Simulation summary

Crystal, Case, Theory, Remark, Result
InGaZnO4 quenched into the amorphous state at 270 K ps⁻¹, "Zn atom (bonded to 4 O at 1.91 to 2.05 Å), no defects, quench #3", HSE06 on r2SCAN geometries, "such values missed their lab check; a learned potential made the glass; the sign means little, as η is near 1", C_Q(⁶⁷Zn) 10.5 MHz
amorphous In-Ga-Zn-O (In:Ga:Zn = 1:1:4), "Zn atom (neighbours O at 1.91, 2.05, 2.05 and 2.07 Å; nearest metal Ga at 2.68 Å; 2.16 Å from the defect) at an O vacancy (charge +2; the missing O was bonded to 4 Zn; nearest metals Zn at 2.0 Å, Zn at 2.1 Å, Zn at 2.2 Å, Zn at 2.8 Å and Zn at 3.3 Å)", HSE06 on r2SCAN geometries, such values missed their lab check; a learned potential made the glass, C_Q(⁶⁷Zn) 19.3 MHz; EFG tensor asymmetry 0.89